First-principles data

Within HSE06, interstitial O near the interface of amorphous HfO2 on amorphous InGaZnO4 (1.1 Å into the amorphous HfO2 from interface 2, bonded to 1 Hf + 1 O + 1 Zn at charge +2, bonded to 3 Hf at charge -2) (remark: one site in one model; its depth differs with its charge; this method missed its lab check) is found to have an A_iso(17O) of the atom with the highest spin population, q = +1 of -47.9 MHz.